DFT results

amorphous InGaZnO4, Ga atom (bonded to 4 O; 3.49 Å from the defect) at an O vacancy holding one H (charge +1; as H on metal; the missing O was bonded to 1 Ga and 3 Zn; nearest metals Zn at 1.8 Å, Zn at 1.9 Å, Zn at 2.6 Å, Ga at 3.0 Å and In at 3.4 Å) by HSE06 on r²SCAN geometries (remark: such values missed their lab check; a learned potential made the glass) → C_Q(⁷¹Ga) -11.5 MHz